Calculated properties

compound; space group; method; highest spin magnetic moment among all atomic sites [Bohr magnetons]
tetragonal Mg14CuCoO16; P4/mmm; GGA-PBE; 2.228
TlCu6VO8; Imm2; r²SCAN; 3.280